Simulation summary

According to r2SCAN+U with the gap of HSE06, with independent particles, Zr4TiO5 (P31m) has an optical constant k of the film at 365 nm of 2.76 and a real part of the film's complex refractive index at 365 nm of 2.26.